Calculated properties

When C-segregated Ir(111)/Ti(0001) coincidence interface (one solute atom per 1.02 nm², matched at 16:13 surface cells, rotated by 13.9°, Ti strained by 2.7% and 2.7%) is calculated with DFT (PBEsol) (remark: the same calculation in r2SCAN missed its lab check; an idealized interface, with no sites tried inside the Ti; the interface's composition is only metastable; a lower structure may exist; the conductor would break within itself first), the Rice-Wang change in the work of separation per solute atom (negative if embrittling) (solute on the Ti fracture surface) is -1.02 eV.

We ran r2SCAN meta-GGA on S substituting for Al at the metastable form of the coincidence interface of Al-terminated θ-CuAl2(001) with Ta-terminated WC-type TaN(0001) (one solute atom per 1.08 nm², matched at 3:15 surface cells, rotated by 15°, TaN strained by 0.1% and -3.7%) (remark: this method missed its lab check; an idealized interface, with no sites tried inside the TaN; the clean interface may be only metastable; the fracture surfaces are metastable; the host has moments that may be an artifact; the conductor would break within itself first) and found that its Rice-Wang change in the work of separation per solute atom (negative if embrittling) (solute on the TaN fracture surface) is -3.74 eV and its change in the work of separation per area (solute on the TaN fracture surface) is -0.55 J/m².

When S substituting for Ti at the coincidence interface of C54 TiSi2(001) with bcc Ta(110) (one solute atom per 1.18 nm², matched at 6:15 surface cells, rotated by 10.7°, Ta strained by 1.6% and 0.2%, with a the shortest axis and c the longest) is calculated with RPBE (remark: the same calculation in r2SCAN missed its lab check; an idealized interface, with no sites tried inside the Ta; the conductor would break within itself first), the Rice-Wang change in the work of separation per solute atom (negative if embrittling) (solute on the Ta fracture surface) is -3.34 eV.

We ran r2SCAN meta-GGA on Hf at the Cu(111)/bcc Ta(110) coincidence interface (one solute atom per 0.78 nm², matched at 14:10 surface cells, rotated by 10.2°, Ta strained by 3.1% and -2.7%) (remark: this method missed its lab check; an idealized interface, with no sites tried inside the Ta; the conductor would break within itself first) and found that its Rice-Wang change in the work of separation per solute atom (negative if embrittling) (solute on the Cu fracture surface) is 0.20 eV and its change in the work of separation per area (solute on the Cu fracture surface) is 0.04 J/m².